Simulation summary

potassium trifluorostannate(II) in R3c by DFT-PBEsol => computed direct band gap 4.00 eV
thorium diantimonide in P4/nmm by DFT (r2SCAN) => ρ(300 K) 24.0 μΩ-cm
Sr(ClO2)2 in Cm by DFT (r2SCAN) => total magnetic moment per atom 0.00 μB per atom
EuLi4P2 in R-3m by DFT (r2SCAN) => maximum local magnetic moment 6.84 Bohr magnetons, μ0M 0.68 T, Fermi-level spin polarization magnitude 100 %, magnetic energy difference ΔE = E_other − EFM (lowest-energy other order) 5 meV per magnetic atom
Be2LiBS4 in Pmn21 by a switching path (energies and Berry phases in PBEsol) => intrinsic coercive electric field Ec 63.8 MV/cm
Nb3ZnLiO9 in P3c1 by at 0 K, r2SCAN => max. clamped EO coefficient rij 33.13 pm/V, clamped n³r along the optimal direction 381.9 pm/V, maximum clamped n³r/ε (ε along the applied field) 10.11 pm/V
Zn2F5 in Cmmm, wavelength: 633, thickness: 10 by PBEsol, for the best-conducting or the mean polarisation => lowest plasmon energy (best-conducting or mean polarization) 2.89 eV
BeAs2O6 in C2 by DFT (r2SCAN) (remark: without LO-TO splitting) => top zone-centre optical mode 980 1/cm
InScOBr2 in Cmcm by r2SCAN+rVV10 with independent particles and HSE06's gap, at long wavelengths => Δn(ω→0) in the IPA 0.070, independent-particle refractive index in the long-wavelength limit 2.22
As2O in Pmn21 by rev-vdW-DF2 => volumetric mass density 5.03 g/cc, energy above the convex hull of competing phases 215 meV atom⁻¹
alpha-gallium germanium telluride by rev-vdW-DF2 => volumetric mass density 5.28 g/cc, density of states at the Fermi level 0.01 per eV per atom [measured: density = 5.46 g/cm³ (rhombohedral, calculated from lattice parameters, X-ray)]
CsPb2ClF4 in P4mm by DFT (r2SCAN) => electronic contribution to the dielectric constant 3.13
Cu3K3P2 in R-3m by r2SCAN+rVV10 => pressure coefficient of the mean refractive index 44.56 10⁻³ per GPa, maximum stress-optic coefficient 103.82 per TPa, largest longitudinal-mode acousto-optic figure of merit 188.9 10⁻¹⁵ s³/kg, maximum n⁷p²/(ρv) for Brillouin scattering 1785 10⁻⁹ m² s/kg
RhSr3Si in Amm2 by DFT (r2SCAN) => volume 33.1 Å3/atom
rutile VO2 in P42/mnm by r2SCAN+rVV10 => total magnetic moment per atom 0.33 μB per atom
γ-sodium fluoroberyllate in Pnma by DFT (r2SCAN) => volumetric mass density 2.53 g/cc, energy above the convex hull of competing phases -30 meV atom⁻¹, cohesive energy (E_coh) 4.60 eV/atom [measured: density = 2.48 g/cm³ (γ (orthorhombic))]